Computed values

A neutral Zn-on-Ag antisite (site 2 of 3) in Sr2Ag4Zn3In (P-4m2) (30-atom cell) was studied in PBEsol (remark: doubtful: it relaxed to a cell whose proportions differ from the given one's by over 8%), where its mean density of states in a window of roughly ±0.4 eV centred on E<sub>F</sub> equals 0.473 states/eV per atom.
Within HSE06, a (010) slab of Cd<sub>3</sub>MgS<sub>2</sub>Te<sub>2</sub> (Cm) (10.9 Å film) is found to have an ionization energy of 6.15 eV.
A (001) slab of CrTa<sub>2</sub> (I4/mmm) (4.8 Å film) was studied in r²SCAN, where its surface formation energy equals 2.78 J m⁻².
Within HSE06, a chlorine-for-selenium substitution in rock-salt scandium monoselenide (Fm-3m) (1 in 16) is found to have a mean density of states in a window of roughly ±0.4 eV centred on E<sub>F</sub> of 0.514 states/eV per atom.
Within HSE06, Au substituting for Si in ilmenite-type ZnSiO3 (R-3) (1 in 8) (remark: doubtful) is found to have a theoretical maximum bandgap in the neighbourhood of the Fermi energy of 2.123 eV.
Within mTASK, the (001) surface of MgGa12 (Im-3) (3.9 Å film) (remark: doubtful) is found to have a mean density of states in a window of roughly ±0.2 eV centred on E<sub>F</sub> of 0.395 states/eV per atom.
Within PET-MAD-S 1.6+D3(BJ) (machine-learned potential), CaHe<sub>2</sub>ZrF<sub>6</sub> (Fm-3m) is found to have a longitudinal sound velocity v<sub>l</sub> (polycrystalline) of 5.267 km s⁻¹, a polycrystalline transverse sound velocity of 2.366 km s⁻¹ and a Debye temperature Θ<sub>D</sub> from the average sound velocity of 317.0 K.
Co substituting for Ni in Y2IrNi (P4/mmm) (1 in 8) was studied in PBEsol, where its mean density of states in a window of roughly ±0.4 eV centred on E<sub>F</sub> equals 0.546 states/eV per atom.
The (101) surface of Zr2Co2Cu (P4/mbm) (12.2 Å film) was studied in PET-OMat-S (machine-learned potential), where its surface formation energy equals 1.67 J m⁻².
A (100) slab of TaTiScO<sub>6</sub> (P4<sub>2</sub>nm) (4.7 Å film) was studied in HSE06, where its theoretical E<sub>g</sub> equals 5.04 eV.
A neutral F interstitial in SrCu3O4 (Pm-3n) (32-atom cell, from the pure elements) was studied in r²SCAN, where its energy of formation equals -0.61 eV.
A (110) slab of CrNb (Pm-3m) (6.5 Å film) was studied in LDA, where its theoretical E<sub>g</sub> equals 0.00 eV.
Neutral antisite platinum on the aluminum sublattice in Al<sub>2</sub>PtSrSi (I4mm) (25-atom cell) was studied in HSE06, where its mean density of states in a window of roughly ±0.4 eV centred on E<sub>F</sub> equals 0.285 states/eV per atom.
Al<sub>3</sub>Ir<sub>2</sub>La<sub>2</sub> (C2/m) was studied in PET-OMAD-S (machine-learned potential), where its G<sub>Hill</sub> equals 32.60 GPa, its polycrystalline Young's modulus (Hill) equals 88.21 GPa, its Poisson's ratio from the Hill-averaged bulk and shear moduli equals 0.353, its longitudinal sound velocity v<sub>l</sub> (polycrystalline) equals 4.076 km s⁻¹, its polycrystalline transverse sound velocity equals 1.944 km s⁻¹ and its Debye temperature Θ<sub>D</sub> from the average sound velocity equals 238.1 K.
A (100) slab of AlInZr<sub>2</sub> (I-4m2) (6.2 Å film) was studied in HSE06, where its work function Φ equals 3.73 eV.
Within TASK, a (001) slab of MoCsO<sub>3</sub> (P2<sub>1</sub>/m) (14.2 Å film) is found to have a largest atomic spin magnetic moment of 0.995 Bohr magnetons.